a (001) superlattice of perovskite SrTiO3 and LaScO3, 1 and 1 cation planes in turn, stress-free, space group Pc, pseudocubic axes a ≤ b | r2SCAN+rVV10 (remark: not checked against measurements; omits the quantum motion that keeps real SrTiO3 non-polar) | polar displacement parallel to a averaged over titanium sites 0.106 Å | mean Ti polar displacement along the b axis 0.106 Å | c component of the average Ti polar displacement 0.009 Å